Crystal	System	Functional	Mean bond length from W to the ligand's alcohol O [Å]	Mean bond length from W to the ligand's carboxyl O [Å]	Mean bond length from W to oxo [Å]	Mean bond length from W to hydroxide [Å]	Number of hydrogen bonds donated to the outer waters	Number of hydrogen bonds accepted from the outer waters
aqueous [WO2(C2H2O3)(OH)2]²⁻	octahedral, singlet, ligand bound by 1 alcohol O and 1 carboxyl O; ligand, in any protonation state: glycolate	B3LYP-D4/C-PCM with 12 explicit outer waters	2.099	2.271	1.758	1.978	2	8